We ran PBEsol on Y2MnSe4 (P3m1, #156) (external pressure of 1.5 GPa) and found that its maximum local spin moment is 4.180 μB.
We ran MACE-MPA-0 (machine-learned potential) on TaRu2Co3 (P3m1) and found that its bulk modulus K is 214 GPa.
When TiRu3O8 (Immm, #71) (+1.6% (001) biaxial strain, out-of-plane dimension fixed) is calculated with LAK, the DOS near EF (about ±0.4 eV) is 0.639 states/eV per atom.
We ran LDA on CaAl2ZrSe6 (I-42m, #121) (remark: doubtful: it includes the strain energy of another functional's geometry) and found that its formation energy from the elements is -0.89 eV/atom.